V2Mg3O5 [C2/m], bands: r2scan; r2SCAN; frontier d-band width W: 2.72 eV; dominant hopping parameter t for the frontier d bands: 0.524 eV; variation in orbital energy among the frontier d orbitals: 0.03 eV